First-principles data

## La3YSe6 (Pnnm)
r²SCAN+rVV10 shifted to the HSE06 gap results
calculated energy difference ΔE (absorption onset minus band gap): 0.65 eV
direct absorption edge (α = 10 μm⁻¹): 2.89 eV
direct absorption coefficient at 589 nm: 1.7 per μm
ideal solar cell efficiency η (thickness L = 0.5 μm, direct absorption): 16.1 %